Task: estimate the rev-vdW-DF2//r2SCAN+rVV10 result for the reaction H2O(g) → O(surface) + H2(g) on Ge(100)-(2×1), with one H on each dimer atom, after adsorbing 0.8 O per nm² (1.28 nm² cell) (remark: r2SCAN+rVV10 missed its lab check on metals).
Answer: mean reaction energy between zero coverage and this coverage -0.02 eV

Task: estimate the HSE06//r2SCAN+rVV10 result for the reaction HBr(g) → HBr(surface, split or whole) on initially bare anatase TiO2(001), after adsorbing 7.0 HBr per nm² (1.28 nm² cell) (remark: not checked against measurements; a rebuilt layer, which a real surface needn't reach; the starting surface has a lower form).
Answer: mean reaction energy between zero coverage and this coverage -1.02 eV and ΔEr averaged over the coverage interval starting at 5.5 nm⁻² and ending at this coverage -0.22 eV

Q: What does rev-vdW-DF2//r2SCAN+rVV10 give for the reaction N(surface) + 3 HBr(g) → 3 Br(surface) + NH3(g) on initially clean β-Si3N4(10-10) with 2.3 N/nm² replaced by Br (3 Br per N) (1.32 nm² supercell) (remark: not checked against measurements; a rebuilt layer, which a real surface needn't reach)?
A: The mean reaction energy between zero coverage and this coverage is -4.54 eV and the ΔEr averaged over the coverage interval starting at 1.5 nm⁻² and ending at this coverage is -3.14 eV.

Q: What does r2SCAN+rVV10 give for the reaction N(surface) + 3 HCl(g) → 3 Cl(surface) + NH3(g) on initially clean (100) surface of VN after 1.5 N per nm² have each been replaced by 3 Cl (0.67 nm² supercell) (remark: not checked against measurements; its electronic state is in doubt)?
A: The mean reaction energy between zero coverage and this coverage is -2.95 eV.

Q: What does HSE06//r2SCAN+rVV10 give for the reaction HCl(g) → HCl(surface, split or whole) on structurally rearranged amorphous SiO2 carrying free OH groups after adsorbing 5.5 HCl molecules per square nanometer (1.45 nm² supercell) (remark: not checked against measurements; a rebuilt layer, which a real surface needn't reach; its edge-sharing tetrahedra may be unusually reactive; one patch of a glass that a learned potential made)?
A: The mean reaction energy between zero coverage and this coverage is -0.67 eV and the ΔEr averaged over the coverage interval starting at 4.1 nm⁻² and ending at this coverage is -0.29 eV.

Task: estimate the r2SCAN+rVV10 result for the reaction 1/2 H2(g) → H(surface) on H-terminated 4H-SiC(000-1) (one H per top C atom) after adsorption of 2.0 H per nm² (0.98 nm² supercell) (remark: this method missed its lab check on metals; a rebuilt layer, which a real surface needn't reach; on the hexagonally stacked one of this polytype's two terraces).
Answer: mean reaction energy between zero coverage and this coverage 0.32 eV

Q: What does RPBE//r2SCAN+rVV10 give for the reaction OH(surface) + HBr(g) → Br(surface) + H2O(g) on rearranged form of hydroxylated hexagonal La2O3(0001), with OH, after replacing 2.5 OH per nm² by Br (1.20 nm² cell) (remark: not checked against measurements; a rebuilt layer, which a real surface needn't reach)?
A: The mean reaction energy between zero coverage and this coverage is -1.12 eV and the ΔEr averaged over the coverage interval starting at 0.8 nm⁻² and ending at this coverage is -1.11 eV.

Task: estimate the rev-vdW-DF2//r2SCAN+rVV10 result for the reaction 1/2 F2(g) → F(surface) on F adsorbed on clean ZrN(100), coverage 19.1 nm⁻² (0.84 nm² supercell) (remark: not checked against measurements; a rebuilt layer, which a real surface needn't reach; the slab may be too thin).
Answer: mean reaction energy between zero coverage and this coverage -4.19 eV and ΔEr averaged over the coverage interval starting at 14.3 nm⁻² and ending at this coverage -3.60 eV

Q: What does rev-vdW-DF2//r2SCAN+rVV10 give for the reaction S(g) → S(surface) on initially unpassivated iridium (100) surface with sulfur adsorbed to an areal density of 3.4 atoms/nm² (1.18 nm² supercell) (remark: r2SCAN+rVV10 missed its lab check)?
A: The mean reaction energy between zero coverage and this coverage is -6.02 eV.

Task: estimate the RPBE//r2SCAN+rVV10 result for the reaction H(g) → H(surface) on (100) face of cubic TaN carrying 5.2 adsorbed hydrogen atoms per nm², with no adsorbates beforehand (0.77 nm² supercell) (remark: not checked against measurements; r2SCAN+rVV10's magnetism here may be an artefact; the slab may be too thin; the starting surface has a lower form).
Answer: mean reaction energy between zero coverage and this coverage -2.48 eV

Q: What does rev-vdW-DF2//r2SCAN+rVV10 give for the reaction HF(g) → HF(surface, split or whole) on α-Al2O3(1-102) following HF adsorption on the bare surface to θ = 1.6 nm⁻² (1.22 nm² supercell) (remark: not checked against measurements)?
A: The mean reaction energy between zero coverage and this coverage is -2.12 eV and the ΔEr averaged over the coverage interval starting at 0.8 nm⁻² and ending at this coverage is -2.15 eV.

Task: estimate the RPBE//r2SCAN+rVV10 result for the reaction O(surface) + 1/2 S2(g) → S(surface) + 1/2 O2(g) on initially bare rutile SnO2(110), after replacing 1.6 O per nm² by S (1.29 nm² cell) (remark: not checked against measurements; sensitive to the slab's thickness).
Answer: mean reaction energy between zero coverage and this coverage 1.09 eV

Task: estimate the rev-vdW-DF2//r2SCAN+rVV10 result for the reaction HF(g) → F(surface) + 1/2 H2(g) on initially unpassivated ruthenium (10-10) surface with fluorine adsorbed to an areal density of 17.4 atoms/nm² (0.92 nm² supercell) (remark: r2SCAN+rVV10 missed its lab check; a rebuilt layer, which a real surface needn't reach; its electronic state is in doubt; r2SCAN+rVV10's magnetism here may be an artefact).
Answer: mean reaction energy between zero coverage and this coverage -0.04 eV

Task: estimate the rev-vdW-DF2//r2SCAN+rVV10 result for the reaction 1/2 I2(g) → I(surface) on initially unpassivated tungsten (110) surface with iodine adsorbed to an areal density of 10.6 atoms/nm² (0.85 nm² supercell) (remark: r2SCAN+rVV10 missed its lab check; a rebuilt layer, which a real surface needn't reach).
Answer: mean reaction energy between zero coverage and this coverage -1.34 eV and ΔEr averaged over the coverage interval starting at 7.1 nm⁻² and ending at this coverage 0.19 eV

Task: estimate the RPBE//r2SCAN+rVV10 result for the reaction H2S(g) → S(surface) + H2(g) on initially unpassivated rhodium (100) surface with sulfur adsorbed to an areal density of 10.5 atoms/nm² (1.15 nm² supercell) (remark: r2SCAN+rVV10 missed its lab check; a rebuilt layer, which a real surface needn't reach; r2SCAN+rVV10's magnetism here may be an artefact).
Answer: mean reaction energy between zero coverage and this coverage -1.31 eV

Q: What does rev-vdW-DF2//r2SCAN+rVV10 give for the reaction O(surface) + H2S(g) → S(surface) + H2O(g) on initially bare rutile GeO2(110), after replacing 1.9 O per nm² by S (1.07 nm² supercell) (remark: not checked against measurements; sensitive to the slab's thickness)?
A: The mean reaction energy between zero coverage and this coverage is 0.01 eV and the ΔEr averaged over the coverage interval starting at 0.9 nm⁻² and ending at this coverage is 0.06 eV.